Calculated properties

MgGeSn2O6 [R3] was studied in DFT (PBE) (remark: doubtful: the result may have an error that comes from the set-up or the analysis), where its d_avg (Sn site to first-shell neighbours) equals 2.105 Å.

Within r2SCAN meta-GGA, Sn2SO5 [C2/m, #12] (in the Pb2SO5 lattice) (remark: doubtful: the result may have an error that comes from the set-up or the analysis) is found to have a d_avg (Sn site to first-shell neighbours) of 2.421 Å.

tin dioxide (SnO2) [C2/m, #12] was studied in DFT (PBE), where its d_avg (Sn site to first-shell neighbours) equals 2.090 Å.

Sn2SiC [Cm, #8] was studied in r2SCAN meta-GGA, where its d_avg (Sn site to first-shell neighbours) equals 2.523 Å.